Ca$_3$Mg$_4$La [P4/mmm] | r2SCAN | density of electronic states g(E) within roughly 0.4 eV on either side of the Fermi level: 0.892 states/eV per atom
Mn$_2$Pd$_6$Sn [P$\bar{1}$], $\mathrm{Mo_{Mn}}$, on 1 of 8 sublattice sites | r2SCAN (remark: doubtful: it includes the strain energy of another functional's geometry) | substitution energy: 1.55 eV
Sc$_6$Ru$_5$Ag [Immm], (001) slab, t$_{film}$ = 20.2 Å | PBEsol | γ$_{surf}$: 2.18 J m-2
MgPb$_3$SnS$_5$ [R3m], (11$\bar{2}$0) slab, t$_{film}$ = 8.1 Å | BLYP (remark: doubtful: the cells may differ in a second way, such as a distortion that only some of them made, so their differences needn't come from the stated change) | valence band maximum below the vacuum level: 4.29 eV
Au$_5$Ag$_6$Sn [Immm] | r2SCAN+SOC (remark: doubtful: it includes the strain energy of another functional's geometry) | formation energy: -0.05 eV atom⁻¹
Zr$_6$GaBi$_2$ [P$\bar{6}$2m], neutral $\mathrm{Zr_{Bi}}$, 27-atom cell, chemical potentials of the pure elements | N12 (remark: doubtful: it includes the strain energy of another functional's geometry) | defect formation enthalpy ΔH$_f$: 2.97 eV
FrCrSe2 [R3m], (11-20) surface, 3.9 Å film | r2SCAN | E$_{vac}$ − E$_F$: 3.30 eV
K$_3$ZnF$_6$ [I4/m] | r2SCAN | unit-cell parameter a: 6.013 Å | c: 8.950 Å